{"formula": "CsKOsO4", "sg": "I-4", "xc": "PBEsol", "lowest optical phonon at the zone centre (negative if imaginary) [cm⁻¹]": 59.83, "mean electronic relative permittivity": 2.519, "long-wavelength refractive index (mean over directions)": 1.587}
{"formula": "Al4PAs2Sb", "sg": "I-42m", "case": "uniaxial [100] strain of +3%", "xc": "PET-OMat-S (machine-learned potential)", "lowest optical phonon at the zone centre (negative if imaginary) [cm⁻¹]": 88.22, "mean lattice thermal conductivity at 300 K [W/(m K)]": 29.95, "lattice thermal conductivity across the c axis at 300 K [W/(m K)]": 31.23, "lattice thermal conductivity along the c axis at 300 K [W/(m K)]": 27.39, "mean lattice thermal conductivity at 300 K with a single isotope of each element [W/(m K)]": 30.32}
{"formula": "CdO", "sg": "R3m", "xc": "r²SCAN", "lowest optical phonon at the zone centre (negative if imaginary) [cm⁻¹]": 44.79, "mean lattice thermal conductivity at 300 K [W/(m K)]": 11.85, "lattice thermal conductivity across the c axis at 300 K [W/(m K)]": 11.73, "lattice thermal conductivity along the c axis at 300 K [W/(m K)]": 12.08, "mean lattice thermal conductivity at 300 K with a single isotope of each element [W/(m K)]": 12.28}
{"formula": "SrCaCdGa", "sg": "F-43m", "xc": "SevenNet-0 (machine-learned potential)", "lowest optical phonon at the zone centre (negative if imaginary) [cm⁻¹]": 46.95}
{"formula": "Ti6VMoC4", "sg": "R3m", "xc": "PBEsol", "lowest optical phonon at the zone centre (negative if imaginary) [cm⁻¹]": 188.8, "resistivity from phonons at 300 K (in the basal plane) [μΩ cm]": 57.67, "resistivity from phonons at 300 K (along c) [μΩ cm]": 70.55, "electron-phonon coupling constant λ": 0.509, "electrons' mean free path at 300 K [nm]": 2.691}
{"formula": "In3N2P", "sg": "P3m1", "xc": "PBEsol", "lowest optical phonon at the zone centre (negative if imaginary) [cm⁻¹]": 33.66}
{"formula": "In2Al2PSb3", "sg": "P-4m2", "xc": "r²SCAN", "lowest optical phonon at the zone centre (negative if imaginary) [cm⁻¹]": 48.99}
{"formula": "stannite Cu2HgSnS4", "xc": "LDA", "lowest optical phonon at the zone centre (negative if imaginary) [cm⁻¹]": 43.56}
{"formula": "Y2Pt2Au", "sg": "Immm", "xc": "PET-OMat-S (machine-learned potential)", "lowest optical phonon at the zone centre (negative if imaginary) [cm⁻¹]": 60.72}
{"formula": "Cd5S4Te", "sg": "I-4m2", "xc": "PBEsol", "lowest optical phonon at the zone centre (negative if imaginary) [cm⁻¹]": 29.75, "mean lattice thermal conductivity at 300 K [W/(m K)]": 4.439, "lattice thermal conductivity across the c axis at 300 K [W/(m K)]": 5.172, "mean lattice thermal conductivity at 300 K with a single isotope of each element [W/(m K)]": 4.545}
{"formula": "ZrTi2Si2", "sg": "P4/mbm", "xc": "HSE06", "lowest optical phonon at the zone centre (negative if imaginary) [cm⁻¹]": 125.5}
{"formula": "Ni3Ge", "sg": "P63/mmc", "xc": "HSE06", "lowest optical phonon at the zone centre (negative if imaginary) [cm⁻¹]": 21.37}
{"formula": "PbCdSnTe3", "sg": "P3m1", "xc": "r²SCAN", "lowest optical phonon at the zone centre (negative if imaginary) [cm⁻¹]": 29.32}
{"formula": "Y3AlO", "sg": "Pm-3m", "xc": "BEEF-vdW", "lowest optical phonon at the zone centre (negative if imaginary) [cm⁻¹]": 146.4}
{"formula": "Ti2Mo2Se5Te3", "sg": "P3m1", "case": "+1% biaxial strain in the (0001) plane", "xc": "r2SCAN+rVV10", "lowest optical phonon at the zone centre (negative if imaginary) [cm⁻¹]": 13.65}
{"formula": "Cs2PtF4Cl2", "sg": "I4/mmm", "xc": "PET-MAD-S 1.6+D3(BJ) (machine-learned potential)", "lowest optical phonon at the zone centre (negative if imaginary) [cm⁻¹]": 50.76}
{"formula": "BaPdSiGe2", "sg": "I4mm", "case": "(100) plane strained biaxially by +3%", "xc": "r²SCAN", "lowest optical phonon at the zone centre (negative if imaginary) [cm⁻¹]": 90.96}
{"formula": "LaAlSeS", "sg": "Pm", "xc": "PET-OMAD-S (machine-learned potential)", "lowest optical phonon at the zone centre (negative if imaginary) [cm⁻¹]": 97.53}
{"formula": "Cd3HgZn2Te6", "sg": "Cm", "case": "biaxially strained by +3% in the (100) plane, cell otherwise fixed", "xc": "Stillinger-Weber (force field)", "lowest optical phonon at the zone centre (negative if imaginary) [cm⁻¹]": 45.57}
{"formula": "KLaPo2", "sg": "P6_3/mmc", "xc": "vdW-DF-C09", "lowest optical phonon at the zone centre (negative if imaginary) [cm⁻¹]": 23.93}
{"formula": "Ru7Pt", "sg": "P-6m2", "xc": "PBEsol", "lowest optical phonon at the zone centre (negative if imaginary) [cm⁻¹]": 61.70, "resistivity from phonons at 300 K (in the basal plane) [μΩ cm]": 8.885, "resistivity from phonons at 300 K (along c) [μΩ cm]": 15.11, "electron-phonon coupling constant λ": 0.457, "electrons' mean free path at 300 K [nm]": 6.148}
{"formula": "NaLiCuPS4", "sg": "I-4", "case": "(001) plane strained biaxially by +1.6%", "xc": "PBEsol", "lowest optical phonon at the zone centre (negative if imaginary) [cm⁻¹]": 67.40, "mean electronic relative permittivity": 5.826, "long-wavelength refractive index (mean over directions)": 2.414, "birefringence (extraordinary less ordinary index)": -0.040}
{"formula": "Ag5In", "sg": "C2/m", "xc": "r²SCAN", "lowest optical phonon at the zone centre (negative if imaginary) [cm⁻¹]": 58.58}
{"formula": "ordered GaSb0.75P0.25", "sg": "P-43m", "xc": "r²SCAN", "lowest optical phonon at the zone centre (negative if imaginary) [cm⁻¹]": 64.20}